Relaxed structures from a DFT study of the reaction Al(CH3)3(g) → Al(CH3)2* + CH3* (dissociative adsorption; the two halves go to neighbouring atoms of two dimers in one row) at whichever two nearby dimer atoms give the lowest path (bare Si and bare Si) on clean Si(001)-2×1

They can include metastable forms, forms that only their symmetry keeps from distorting, and reference structures, such as a clean host or a free molecule. Many lattices were held, and may come from another functional. Learned potentials proposed many of the starting structures, and made any amorphous part.

A slab (1 Al, 3 C, 41 H and 112 Si atoms), relaxed in r2SCAN+rVV10 with the first 64 atoms held:
157
Lattice="15.3748 0 0 0 15.3748 0 0 0 27.5" pbc="T T F"
H 1.922 0.789 6
H 5.766 0.789 6
H 9.609 0.789 6
H 13.453 0.789 6
H 1.922 3.055 6
H 5.766 3.055 6
H 9.609 3.055 6
H 13.453 3.055 6
H 1.922 4.633 6
H 5.766 4.633 6
H 9.609 4.633 6
H 13.453 4.633 6
H 1.922 6.899 6
H 5.766 6.899 6
H 9.609 6.899 6
H 13.453 6.899 6
H 1.922 8.476 6
H 5.766 8.476 6
H 9.609 8.476 6
H 13.453 8.476 6
H 1.922 10.742 6
H 5.766 10.742 6
H 9.609 10.742 6
H 13.453 10.742 6
H 1.922 12.32 6
H 5.766 12.32 6
H 9.609 12.32 6
H 13.453 12.32 6
H 1.922 14.586 6
H 5.766 14.586 6
H 9.609 14.586 6
H 13.453 14.586 6
Si 1.922 1.922 6.968
Si 5.766 1.922 6.968
Si 9.609 1.922 6.968
Si 13.453 1.922 6.968
Si 1.922 5.766 6.968
Si 5.766 5.766 6.968
Si 9.609 5.766 6.968
Si 13.453 5.766 6.968
Si 1.922 9.609 6.968
Si 5.766 9.609 6.968
Si 9.609 9.609 6.968
Si 13.453 9.609 6.968
Si 1.922 13.453 6.968
Si 5.766 13.453 6.968
Si 9.609 13.453 6.968
Si 13.453 13.453 6.968
Si 0 1.922 8.327
Si 3.844 1.922 8.327
Si 7.687 1.922 8.327
Si 11.531 1.922 8.327
Si 0 5.766 8.327
Si 3.844 5.766 8.327
Si 7.687 5.766 8.327
Si 11.531 5.766 8.327
Si 0 9.609 8.327
Si 3.844 9.609 8.327
Si 7.687 9.609 8.327
Si 11.531 9.609 8.327
Si 0 13.453 8.327
Si 3.844 13.453 8.327
Si 7.687 13.453 8.327
Si 11.531 13.453 8.327
Si 3.863 -0.001 9.687
Si 7.627 -0.001 9.685
Si 11.54 0.001 9.69
Si 15.309 0 9.682
Si 3.901 3.842 9.674
Si 7.668 3.845 9.68
Si 11.591 3.844 9.683
Si 15.357 3.843 9.681
Si 3.858 7.687 9.68
Si 7.63 7.689 9.678
Si 11.554 7.687 9.679
Si 15.312 7.688 9.678
Si 3.909 11.533 9.676
Si 7.682 11.527 9.695
Si 11.594 11.53 9.684
Si 15.362 11.533 9.682
Si 1.95 3.843 10.934
Si 9.632 3.84 10.941
Si 1.89 7.689 10.934
Si 9.59 7.704 10.932
Si 1.956 11.536 10.933
Si 1.89 15.373 10.938
Si 9.654 11.53 10.966
Si 9.575 15.362 10.956
Si 13.422 -0.001 11.142
Si 5.785 3.831 11.125
Si 13.481 3.838 11.136
Si 5.738 7.693 11.126
Si 13.428 7.691 11.137
Si 5.79 11.541 11.132
Si 13.486 11.539 11.134
Si 5.741 15.364 11.143
Si 9.615 5.78 12.24
Si 1.919 1.923 12.26
Si 9.6 1.925 12.272
Si 1.918 5.766 12.257
Si 1.921 9.614 12.253
Si 9.612 9.592 12.288
Si 1.926 13.453 12.268
Si 9.592 13.451 12.292
Si 5.761 1.917 12.542
Si 5.736 5.759 12.51
Si 13.466 5.763 12.535
Si 5.76 9.616 12.526
Si 13.466 9.618 12.538
Si 13.447 1.921 12.551
Si 5.789 13.449 12.561
Si 13.446 13.454 12.552
Si 7.765 5.806 13.732
Si 7.79 9.64 13.748
Si 0.106 1.815 13.798
Si 7.776 1.79 13.812
Si 3.735 2.026 13.792
Si 11.413 2.019 13.798
Si 3.73 5.658 13.789
Si 11.432 5.661 13.771
Si 0.111 5.872 13.8
Si 0.114 9.505 13.794
Si 3.736 9.718 13.778
Si 11.463 9.762 13.819
Si 3.75 13.342 13.794
Si 11.422 13.343 13.81
Si 7.819 13.465 13.814
Si 0.105 13.557 13.798
Si 0.996 3.843 14.53
Si 8.677 3.809 14.526
Si 2.86 7.692 14.528
Si 10.691 7.721 14.535
Si 0.993 11.532 14.536
Si 2.861 15.368 14.528
Si 10.525 15.358 14.526
Si 8.366 7.708 14.997
Si 8.418 11.523 15.024
Si 10.897 3.852 15.238
Si 3.223 11.525 15.248
Si 8.305 15.333 15.222
Si 0.638 15.373 15.248
Si 3.224 3.843 15.252
Si 0.632 7.691 15.258
Si 10.855 11.547 15.254
H 5.122 8.788 16.486
H 6.524 11.332 16.656
C 7.611 11.435 16.735
H 5.012 7.059 16.819
Al 7.387 7.881 17.242
C 5.439 8.004 17.185
H 8.012 10.588 17.309
H 7.829 12.336 17.315
H 4.987 8.218 18.158
H 9.397 8.472 18.717
C 8.504 7.849 18.832
H 8.866 6.828 19.009
H 7.976 8.169 19.735

A slab (1 Al, 3 C, 41 H and 112 Si atoms), relaxed in r2SCAN+rVV10 with the first 64 atoms held:
157
Lattice="15.3748 0 0 0 15.3748 0 0 0 27.5" pbc="T T F"
H 1.922 0.789 6
H 5.766 0.789 6
H 9.609 0.789 6
H 13.453 0.789 6
H 1.922 3.055 6
H 5.766 3.055 6
H 9.609 3.055 6
H 13.453 3.055 6
H 1.922 4.633 6
H 5.766 4.633 6
H 9.609 4.633 6
H 13.453 4.633 6
H 1.922 6.899 6
H 5.766 6.899 6
H 9.609 6.899 6
H 13.453 6.899 6
H 1.922 8.476 6
H 5.766 8.476 6
H 9.609 8.476 6
H 13.453 8.476 6
H 1.922 10.742 6
H 5.766 10.742 6
H 9.609 10.742 6
H 13.453 10.742 6
H 1.922 12.32 6
H 5.766 12.32 6
H 9.609 12.32 6
H 13.453 12.32 6
H 1.922 14.586 6
H 5.766 14.586 6
H 9.609 14.586 6
H 13.453 14.586 6
Si 1.922 1.922 6.968
Si 5.766 1.922 6.968
Si 9.609 1.922 6.968
Si 13.453 1.922 6.968
Si 1.922 5.766 6.968
Si 5.766 5.766 6.968
Si 9.609 5.766 6.968
Si 13.453 5.766 6.968
Si 1.922 9.609 6.968
Si 5.766 9.609 6.968
Si 9.609 9.609 6.968
Si 13.453 9.609 6.968
Si 1.922 13.453 6.968
Si 5.766 13.453 6.968
Si 9.609 13.453 6.968
Si 13.453 13.453 6.968
Si 0 1.922 8.327
Si 3.844 1.922 8.327
Si 7.687 1.922 8.327
Si 11.531 1.922 8.327
Si 0 5.766 8.327
Si 3.844 5.766 8.327
Si 7.687 5.766 8.327
Si 11.531 5.766 8.327
Si 0 9.609 8.327
Si 3.844 9.609 8.327
Si 7.687 9.609 8.327
Si 11.531 9.609 8.327
Si 0 13.453 8.327
Si 3.844 13.453 8.327
Si 7.687 13.453 8.327
Si 11.531 13.453 8.327
Si 3.858 0 9.678
Si 7.622 0 9.679
Si 11.551 0 9.689
Si 15.315 0 9.681
Si 3.894 3.842 9.677
Si 7.669 3.847 9.687
Si 11.6 3.846 9.688
Si 15.362 3.842 9.684
Si 3.848 7.687 9.681
Si 7.619 7.687 9.675
Si 11.563 7.687 9.681
Si 15.316 7.687 9.677
Si 3.894 11.532 9.677
Si 7.671 11.529 9.688
Si 11.603 11.529 9.686
Si 15.365 11.533 9.684
Si 9.575 0.002 10.938
Si 9.643 3.85 10.947
Si 1.946 3.851 10.948
Si 1.885 7.687 10.943
Si 9.585 7.689 10.914
Si 9.648 11.535 10.945
Si 1.896 15.373 10.936
Si 1.948 11.523 10.952
Si 5.735 0 11.131
Si 13.431 -0.001 11.144
Si 5.783 3.838 11.124
Si 13.491 3.845 11.147
Si 5.732 7.687 11.124
Si 13.436 7.685 11.143
Si 5.783 11.537 11.123
Si 13.493 11.529 11.146
Si 1.927 1.917 12.256
Si 9.608 1.925 12.27
Si 1.925 5.766 12.265
Si 9.612 5.791 12.263
Si 1.927 9.605 12.267
Si 9.616 9.593 12.253
Si 1.926 13.456 12.262
Si 9.612 13.456 12.275
Si 5.752 1.92 12.537
Si 5.703 5.758 12.518
Si 5.704 9.617 12.517
Si 5.753 13.454 12.535
Si 13.475 1.921 12.554
Si 13.5 5.769 12.557
Si 13.502 9.602 12.554
Si 13.476 13.452 12.554
Si 7.741 5.807 13.731
Si 7.748 9.561 13.719
Si 0.132 1.82 13.803
Si 7.775 1.802 13.794
Si 3.737 2.031 13.798
Si 11.433 2.018 13.794
Si 3.693 5.732 13.779
Si 11.454 5.652 13.792
Si 0.144 5.905 13.835
Si 0.143 9.465 13.835
Si 3.696 9.637 13.781
Si 11.455 9.72 13.784
Si 3.739 13.343 13.8
Si 11.44 13.355 13.8
Si 0.129 13.552 13.808
Si 7.776 13.565 13.792
Si 2.865 -0.001 14.535
Si 8.67 3.817 14.525
Si 1.014 3.862 14.518
Si 1.009 11.508 14.519
Si 8.669 11.547 14.525
Si 10.534 15.372 14.537
Si 10.667 7.688 14.569
Si 3.139 7.684 14.983
Si 8.32 7.686 15.046
Si 10.892 3.84 15.239
Si 3.237 3.872 15.209
Si 3.232 11.499 15.205
Si 10.896 11.529 15.237
Si 0.642 0 15.258
Si 0.702 7.685 15.331
Si 8.304 15.37 15.254
H 5.239 7.601 16.177
C 4.205 7.678 16.565
H 4.105 8.601 17.142
H 6.407 10.279 17.071
H 4.016 6.813 17.205
Al 7.282 7.888 17.302
H 6.697 5.436 17.761
C 6.986 9.738 17.83
H 7.939 10.27 17.936
C 7.081 6.27 18.359
H 8.045 5.945 18.769
H 6.45 9.829 18.78
H 6.399 6.417 19.202

A slab (1 Al, 3 C, 41 H and 112 Si atoms), relaxed in r2SCAN+rVV10 with the first 64 atoms held:
157
Lattice="15.3748 0 0 0 15.3748 0 0 0 27.5" pbc="T T F"
H 1.922 0.789 6
H 5.766 0.789 6
H 9.609 0.789 6
H 13.453 0.789 6
H 1.922 3.055 6
H 5.766 3.055 6
H 9.609 3.055 6
H 13.453 3.055 6
H 1.922 4.633 6
H 5.766 4.633 6
H 9.609 4.633 6
H 13.453 4.633 6
H 1.922 6.899 6
H 5.766 6.899 6
H 9.609 6.899 6
H 13.453 6.899 6
H 1.922 8.476 6
H 5.766 8.476 6
H 9.609 8.476 6
H 13.453 8.476 6
H 1.922 10.742 6
H 5.766 10.742 6
H 9.609 10.742 6
H 13.453 10.742 6
H 1.922 12.32 6
H 5.766 12.32 6
H 9.609 12.32 6
H 13.453 12.32 6
H 1.922 14.586 6
H 5.766 14.586 6
H 9.609 14.586 6
H 13.453 14.586 6
Si 1.922 1.922 6.968
Si 5.766 1.922 6.968
Si 9.609 1.922 6.968
Si 13.453 1.922 6.968
Si 1.922 5.766 6.968
Si 5.766 5.766 6.968
Si 9.609 5.766 6.968
Si 13.453 5.766 6.968
Si 1.922 9.609 6.968
Si 5.766 9.609 6.968
Si 9.609 9.609 6.968
Si 13.453 9.609 6.968
Si 1.922 13.453 6.968
Si 5.766 13.453 6.968
Si 9.609 13.453 6.968
Si 13.453 13.453 6.968
Si 0 1.922 8.327
Si 3.844 1.922 8.327
Si 7.687 1.922 8.327
Si 11.531 1.922 8.327
Si 0 5.766 8.327
Si 3.844 5.766 8.327
Si 7.687 5.766 8.327
Si 11.531 5.766 8.327
Si 0 9.609 8.327
Si 3.844 9.609 8.327
Si 7.687 9.609 8.327
Si 11.531 9.609 8.327
Si 0 13.453 8.327
Si 3.844 13.453 8.327
Si 7.687 13.453 8.327
Si 11.531 13.453 8.327
Si 3.855 0 9.685
Si 7.623 0 9.68
Si 11.549 0 9.687
Si 15.312 0 9.682
Si 3.9 3.844 9.686
Si 7.665 3.844 9.685
Si 11.594 3.841 9.677
Si 15.362 3.841 9.684
Si 3.87 7.687 9.676
Si 7.624 7.687 9.68
Si 11.548 7.687 9.683
Si 15.317 7.687 9.675
Si 3.901 11.531 9.686
Si 7.667 11.531 9.685
Si 11.593 11.533 9.678
Si 15.361 11.534 9.684
Si 1.888 0 10.944
Si 9.577 -0.001 10.937
Si 9.639 3.84 10.932
Si 1.902 7.688 10.92
Si 9.578 7.687 10.936
Si 9.639 11.532 10.934
Si 1.946 3.85 10.954
Si 1.946 11.527 10.953
Si 5.736 -0.001 11.137
Si 13.428 0 11.144
Si 5.788 3.849 11.144
Si 13.482 3.834 11.13
Si 5.743 7.687 11.139
Si 13.43 7.686 11.13
Si 5.79 11.526 11.143
Si 13.48 11.54 11.13
Si 1.961 9.595 12.249
Si 1.922 1.921 12.273
Si 9.611 1.922 12.262
Si 1.957 5.783 12.253
Si 9.613 5.761 12.256
Si 9.61 9.611 12.26
Si 1.922 13.454 12.276
Si 9.61 13.451 12.262
Si 5.767 1.921 12.542
Si 13.452 5.757 12.525
Si 13.45 9.615 12.524
Si 5.767 13.453 12.544
Si 13.459 1.921 12.554
Si 5.749 5.77 12.554
Si 5.753 9.607 12.552
Si 13.458 13.453 12.553
Si 0.118 5.814 13.749
Si 0.119 9.557 13.741
Si 0.111 1.806 13.817
Si 7.793 1.812 13.795
Si 3.745 2.022 13.801
Si 11.425 2.027 13.798
Si 11.432 5.65 13.788
Si 3.713 5.741 13.8
Si 7.791 5.863 13.783
Si 7.789 9.505 13.79
Si 3.719 9.637 13.791
Si 11.432 9.725 13.79
Si 11.425 13.347 13.799
Si 3.745 13.353 13.805
Si 0.108 13.57 13.817
Si 7.794 13.555 13.797
Si 2.861 0 14.545
Si 10.534 0 14.53
Si 1.039 3.817 14.524
Si 8.678 3.84 14.528
Si 10.565 7.686 14.513
Si 8.678 11.527 14.532
Si 1.033 11.555 14.516
Si 0.785 7.688 15.031
Si 3.193 7.698 15.036
Si 3.252 3.87 15.211
Si 8.345 7.681 15.217
Si 3.243 11.5 15.206
Si 0.635 0 15.274
Si 10.904 3.844 15.254
Si 10.906 11.531 15.258
Si 8.31 15.372 15.253
H 14.28 7.705 16.664
C 15.37 7.708 16.743
H 0.302 6.832 17.321
H 0.295 8.606 17.293
Al 3.975 7.654 17.372
H 6.437 8.303 17.392
H 5.445 9.745 17.501
C 5.532 8.713 17.859
H 2.435 5.752 18.216
C 2.973 6.591 18.666
H 5.702 8.739 18.94
H 2.229 7.22 19.171
H 3.628 6.194 19.448

A slab (1 Al, 3 C, 41 H and 112 Si atoms), relaxed in r2SCAN+rVV10 with the first 64 atoms held:
157
Lattice="15.3748 0 0 0 15.3748 0 0 0 27.5" pbc="T T F"
H 1.922 0.789 6
H 5.766 0.789 6
H 9.609 0.789 6
H 13.453 0.789 6
H 1.922 3.055 6
H 5.766 3.055 6
H 9.609 3.055 6
H 13.453 3.055 6
H 1.922 4.633 6
H 5.766 4.633 6
H 9.609 4.633 6
H 13.453 4.633 6
H 1.922 6.899 6
H 5.766 6.899 6
H 9.609 6.899 6
H 13.453 6.899 6
H 1.922 8.476 6
H 5.766 8.476 6
H 9.609 8.476 6
H 13.453 8.476 6
H 1.922 10.742 6
H 5.766 10.742 6
H 9.609 10.742 6
H 13.453 10.742 6
H 1.922 12.32 6
H 5.766 12.32 6
H 9.609 12.32 6
H 13.453 12.32 6
H 1.922 14.586 6
H 5.766 14.586 6
H 9.609 14.586 6
H 13.453 14.586 6
Si 1.922 1.922 6.968
Si 5.766 1.922 6.968
Si 9.609 1.922 6.968
Si 13.453 1.922 6.968
Si 1.922 5.766 6.968
Si 5.766 5.766 6.968
Si 9.609 5.766 6.968
Si 13.453 5.766 6.968
Si 1.922 9.609 6.968
Si 5.766 9.609 6.968
Si 9.609 9.609 6.968
Si 13.453 9.609 6.968
Si 1.922 13.453 6.968
Si 5.766 13.453 6.968
Si 9.609 13.453 6.968
Si 13.453 13.453 6.968
Si 0 1.922 8.327
Si 3.844 1.922 8.327
Si 7.687 1.922 8.327
Si 11.531 1.922 8.327
Si 0 5.766 8.327
Si 3.844 5.766 8.327
Si 7.687 5.766 8.327
Si 11.531 5.766 8.327
Si 0 9.609 8.327
Si 3.844 9.609 8.327
Si 7.687 9.609 8.327
Si 11.531 9.609 8.327
Si 0 13.453 8.327
Si 3.844 13.453 8.327
Si 7.687 13.453 8.327
Si 11.531 13.453 8.327
Si 3.857 0 9.687
Si 7.624 0 9.68
Si 11.544 0 9.688
Si 15.308 0 9.681
Si 3.901 3.846 9.688
Si 7.665 3.843 9.684
Si 11.589 3.841 9.675
Si 15.358 3.841 9.682
Si 3.879 7.687 9.677
Si 7.63 7.687 9.68
Si 11.545 7.687 9.682
Si 15.325 7.688 9.678
Si 3.901 11.529 9.689
Si 7.665 11.531 9.684
Si 11.588 11.534 9.675
Si 15.359 11.534 9.683
Si 1.885 -0.001 10.94
Si 9.574 -0.001 10.944
Si 9.637 3.842 10.932
Si 1.913 7.688 10.925
Si 9.582 7.686 10.942
Si 9.637 11.532 10.931
Si 1.94 3.839 10.951
Si 1.941 11.535 10.953
Si 5.739 0 11.139
Si 13.424 -0.001 11.143
Si 5.791 3.849 11.146
Si 13.477 3.829 11.126
Si 5.752 7.687 11.143
Si 13.433 7.687 11.123
Si 5.791 11.525 11.147
Si 13.477 11.545 11.125
Si 1.921 1.914 12.277
Si 9.61 1.925 12.264
Si 1.989 5.777 12.257
Si 9.615 5.76 12.262
Si 1.99 9.597 12.26
Si 9.616 9.614 12.258
Si 9.61 13.448 12.265
Si 1.921 13.461 12.279
Si 5.774 1.921 12.545
Si 13.428 5.758 12.514
Si 13.428 9.616 12.513
Si 5.773 13.453 12.546
Si 13.448 1.921 12.554
Si 5.768 5.77 12.557
Si 5.767 9.606 12.558
Si 13.449 13.452 12.554
Si 0.086 5.755 13.747
Si 0.084 9.621 13.748
Si 0.099 1.797 13.812
Si 7.799 1.82 13.802
Si 3.75 2.017 13.8
Si 11.419 2.032 13.803
Si 11.427 5.639 13.796
Si 3.741 5.76 13.811
Si 7.803 5.871 13.797
Si 7.805 9.504 13.793
Si 3.742 9.62 13.815
Si 11.426 9.733 13.793
Si 11.42 13.341 13.805
Si 3.749 13.354 13.802
Si 0.1 13.576 13.815
Si 7.798 13.555 13.804
Si 2.859 -0.001 14.545
Si 10.537 -0.001 14.53
Si 1.07 3.788 14.515
Si 1.104 7.688 14.536
Si 10.57 7.686 14.501
Si 8.678 11.527 14.549
Si 1.075 11.585 14.514
Si 8.677 3.848 14.551
Si 3.343 7.689 15.149
Si 3.265 3.874 15.194
Si 8.363 7.689 15.226
Si 3.27 11.502 15.208
Si 0.628 0 15.275
Si 8.316 0.001 15.254
Si 10.911 3.84 15.278
Si 10.911 11.532 15.276
H 5.916 5.778 16.098
H 5.998 9.554 16.201
C 5.671 5.958 17.153
C 5.693 9.346 17.235
H 5.093 5.093 17.497
Al 4.676 7.653 17.474
H 5.122 10.214 17.582
H 6.626 5.96 17.696
H 6.619 9.302 17.826
H 2.661 6.753 18.844
H 2.65 8.521 18.838
C 3.301 7.641 18.883
H 3.771 7.647 19.875

A slab (1 Al, 3 C, 41 H and 112 Si atoms), relaxed in r2SCAN+rVV10 with the first 64 atoms held:
157
Lattice="15.3748 0 0 0 15.3748 0 0 0 27.5" pbc="T T F"
H 1.922 0.789 6
H 5.766 0.789 6
H 9.609 0.789 6
H 13.453 0.789 6
H 1.922 3.055 6
H 5.766 3.055 6
H 9.609 3.055 6
H 13.453 3.055 6
H 1.922 4.633 6
H 5.766 4.633 6
H 9.609 4.633 6
H 13.453 4.633 6
H 1.922 6.899 6
H 5.766 6.899 6
H 9.609 6.899 6
H 13.453 6.899 6
H 1.922 8.476 6
H 5.766 8.476 6
H 9.609 8.476 6
H 13.453 8.476 6
H 1.922 10.742 6
H 5.766 10.742 6
H 9.609 10.742 6
H 13.453 10.742 6
H 1.922 12.32 6
H 5.766 12.32 6
H 9.609 12.32 6
H 13.453 12.32 6
H 1.922 14.586 6
H 5.766 14.586 6
H 9.609 14.586 6
H 13.453 14.586 6
Si 1.922 1.922 6.968
Si 5.766 1.922 6.968
Si 9.609 1.922 6.968
Si 13.453 1.922 6.968
Si 1.922 5.766 6.968
Si 5.766 5.766 6.968
Si 9.609 5.766 6.968
Si 13.453 5.766 6.968
Si 1.922 9.609 6.968
Si 5.766 9.609 6.968
Si 9.609 9.609 6.968
Si 13.453 9.609 6.968
Si 1.922 13.453 6.968
Si 5.766 13.453 6.968
Si 9.609 13.453 6.968
Si 13.453 13.453 6.968
Si 0 1.922 8.327
Si 3.844 1.922 8.327
Si 7.687 1.922 8.327
Si 11.531 1.922 8.327
Si 0 5.766 8.327
Si 3.844 5.766 8.327
Si 7.687 5.766 8.327
Si 11.531 5.766 8.327
Si 0 9.609 8.327
Si 3.844 9.609 8.327
Si 7.687 9.609 8.327
Si 11.531 9.609 8.327
Si 0 13.453 8.327
Si 3.844 13.453 8.327
Si 7.687 13.453 8.327
Si 11.531 13.453 8.327
Si 3.883 0.001 9.677
Si 7.638 0.001 9.675
Si 11.568 -0.001 9.693
Si 15.344 -0.001 9.696
Si 3.87 3.848 9.704
Si 7.649 3.842 9.69
Si 11.571 3.842 9.669
Si 15.334 3.845 9.675
Si 3.883 7.685 9.672
Si 7.643 7.687 9.671
Si 11.565 7.686 9.69
Si 15.335 7.687 9.689
Si 3.887 11.53 9.687
Si 7.659 11.534 9.686
Si 11.576 11.533 9.668
Si 15.338 11.531 9.673
Si 9.59 0.002 10.936
Si 9.624 3.842 10.933
Si 1.931 7.668 10.937
Si 9.591 7.687 10.937
Si 1.916 11.536 10.938
Si 9.631 11.533 10.935
Si 1.94 0.012 10.954
Si 1.892 3.846 10.966
Si 5.761 0.01 11.129
Si 13.449 3.835 11.113
Si 5.764 7.679 11.118
Si 5.777 11.545 11.142
Si 13.453 11.538 11.114
Si 13.455 0 11.155
Si 5.769 3.836 11.153
Si 13.45 7.683 11.15
Si 1.925 9.598 12.238
Si 1.936 1.923 12.288
Si 9.609 1.923 12.263
Si 1.923 5.779 12.297
Si 9.608 5.763 12.26
Si 9.618 9.61 12.257
Si 1.931 13.45 12.273
Si 9.615 13.454 12.261
Si 13.46 1.933 12.545
Si 13.443 5.741 12.532
Si 5.769 5.77 12.541
Si 5.8 9.605 12.513
Si 13.442 9.628 12.525
Si 13.46 13.439 12.546
Si 5.77 13.472 12.545
Si 5.743 1.913 12.564
Si 3.772 9.576 13.734
Si 7.787 1.812 13.791
Si 3.708 1.902 13.809
Si 0.106 2.033 13.804
Si 11.43 2.035 13.792
Si 0.065 5.599 13.819
Si 11.425 5.648 13.79
Si 3.738 5.734 13.774
Si 7.795 5.871 13.793
Si 7.807 9.499 13.791
Si 0.097 9.722 13.757
Si 11.429 9.726 13.794
Si 0.115 13.346 13.798
Si 11.431 13.343 13.795
Si 3.754 13.596 13.814
Si 7.798 13.568 13.794
Si 0.99 0.012 14.525
Si 10.557 0.003 14.526
Si 8.677 3.838 14.524
Si 0.833 7.652 14.494
Si 10.56 7.686 14.516
Si 8.671 11.537 14.527
Si 2.858 11.574 14.522
Si 3.113 3.837 15.034
Si 3.148 7.685 14.993
Si 3.21 0.044 15.226
Si 8.333 0.004 15.246
Si 8.337 7.685 15.246
Si 0.638 11.516 15.242
Si 0.678 3.821 15.257
Si 10.901 3.842 15.254
Si 10.895 11.535 15.253
H 4.983 4.038 16.695
C 3.904 3.864 16.754
H 3.738 2.909 17.262
H 3.45 4.639 17.382
Al 3.446 7.43 17.417
H 5.993 7.665 17.642
H 1.295 6.041 17.678
C 1.85 6.75 18.304
C 5.126 7.932 18.257
H 5.167 9.021 18.388
H 1.167 7.587 18.505
H 5.252 7.482 19.246
H 2.058 6.267 19.263

A slab (1 Al, 3 C, 41 H and 112 Si atoms), relaxed in r2SCAN+rVV10 with the first 64 atoms held:
157
Lattice="15.3748 0 0 0 15.3748 0 0 0 27.5" pbc="T T F"
H 1.922 0.789 6
H 5.766 0.789 6
H 9.609 0.789 6
H 13.453 0.789 6
H 1.922 3.055 6
H 5.766 3.055 6
H 9.609 3.055 6
H 13.453 3.055 6
H 1.922 4.633 6
H 5.766 4.633 6
H 9.609 4.633 6
H 13.453 4.633 6
H 1.922 6.899 6
H 5.766 6.899 6
H 9.609 6.899 6
H 13.453 6.899 6
H 1.922 8.476 6
H 5.766 8.476 6
H 9.609 8.476 6
H 13.453 8.476 6
H 1.922 10.742 6
H 5.766 10.742 6
H 9.609 10.742 6
H 13.453 10.742 6
H 1.922 12.32 6
H 5.766 12.32 6
H 9.609 12.32 6
H 13.453 12.32 6
H 1.922 14.586 6
H 5.766 14.586 6
H 9.609 14.586 6
H 13.453 14.586 6
Si 1.922 1.922 6.968
Si 5.766 1.922 6.968
Si 9.609 1.922 6.968
Si 13.453 1.922 6.968
Si 1.922 5.766 6.968
Si 5.766 5.766 6.968
Si 9.609 5.766 6.968
Si 13.453 5.766 6.968
Si 1.922 9.609 6.968
Si 5.766 9.609 6.968
Si 9.609 9.609 6.968
Si 13.453 9.609 6.968
Si 1.922 13.453 6.968
Si 5.766 13.453 6.968
Si 9.609 13.453 6.968
Si 13.453 13.453 6.968
Si 0 1.922 8.327
Si 3.844 1.922 8.327
Si 7.687 1.922 8.327
Si 11.531 1.922 8.327
Si 0 5.766 8.327
Si 3.844 5.766 8.327
Si 7.687 5.766 8.327
Si 11.531 5.766 8.327
Si 0 9.609 8.327
Si 3.844 9.609 8.327
Si 7.687 9.609 8.327
Si 11.531 9.609 8.327
Si 0 13.453 8.327
Si 3.844 13.453 8.327
Si 7.687 13.453 8.327
Si 11.531 13.453 8.327
Si 3.89 0 9.674
Si 7.645 0 9.674
Si 11.567 0 9.694
Si 15.342 0 9.696
Si 3.88 3.845 9.695
Si 7.654 3.842 9.69
Si 11.573 3.842 9.67
Si 15.332 3.843 9.673
Si 3.888 7.687 9.672
Si 7.646 7.687 9.672
Si 11.564 7.687 9.69
Si 15.332 7.687 9.687
Si 3.88 11.53 9.695
Si 7.653 11.533 9.689
Si 11.572 11.533 9.67
Si 15.331 11.532 9.672
Si 1.944 0 10.943
Si 9.592 -0.001 10.942
Si 1.903 3.844 10.943
Si 9.626 3.843 10.937
Si 1.932 7.687 10.926
Si 9.593 7.686 10.939
Si 1.902 11.533 10.94
Si 9.626 11.531 10.936
Si 5.768 0 11.126
Si 13.451 3.838 11.117
Si 5.768 7.687 11.12
Si 13.45 11.537 11.116
Si 13.454 -0.001 11.158
Si 5.77 3.841 11.154
Si 13.448 7.687 11.152
Si 5.771 11.534 11.152
Si 1.927 1.923 12.272
Si 9.611 1.923 12.265
Si 1.92 5.776 12.259
Si 9.61 5.764 12.265
Si 1.917 9.601 12.255
Si 9.61 9.609 12.26
Si 1.926 13.451 12.273
Si 9.609 13.45 12.266
Si 5.771 1.909 12.549
Si 13.451 1.935 12.549
Si 13.443 5.745 12.534
Si 5.781 5.777 12.54
Si 5.782 9.599 12.537
Si 13.442 9.63 12.533
Si 13.452 13.438 12.55
Si 5.77 13.466 12.55
Si 3.747 1.808 13.806
Si 7.798 1.812 13.801
Si 0.106 2.031 13.799
Si 11.424 2.036 13.801
Si 0.089 5.641 13.786
Si 11.427 5.645 13.794
Si 3.748 5.856 13.771
Si 7.801 5.878 13.803
Si 3.747 9.521 13.762
Si 7.802 9.497 13.799
Si 0.088 9.732 13.783
Si 11.425 9.73 13.791
Si 0.106 13.339 13.802
Si 11.423 13.338 13.801
Si 3.746 13.565 13.807
Si 7.796 13.563 13.803
Si 10.552 0 14.529
Si 2.872 3.839 14.538
Si 8.664 3.845 14.543
Si 0.897 7.687 14.522
Si 10.565 7.687 14.507
Si 2.873 11.533 14.539
Si 8.664 11.53 14.544
Si 0.98 15.373 14.534
Si 3.161 7.692 15.156
Si 8.354 7.689 15.249
Si 3.204 0 15.26
Si 8.331 0.001 15.255
Si 0.642 3.844 15.254
Si 10.894 3.844 15.264
Si 0.642 11.525 15.258
Si 10.894 11.53 15.263
H 5.908 9.509 16.091
H 5.887 5.951 16.165
C 5.425 9.475 17.076
H 4.734 10.327 17.132
C 5.436 6.047 17.162
H 4.755 5.195 17.295
Al 4.47 7.765 17.441
H 6.216 9.659 17.816
H 6.253 5.921 17.885
H 2.444 8.664 18.787
H 2.515 6.905 18.927
C 3.127 7.812 18.88
H 3.619 7.912 19.856
